DFT results

crystal  space group  system  theory  remark  surface energy [J/m²]
ordered Ca$_3$Ga$_{0.5}$Al$_{0.5}$  I4/mmm  (1 0 0) surface plane, t$_{film}$ = 5.2 Å  vdW-DF3-opt1  doubtful: it includes the strain energy of another functional's geometry  0.64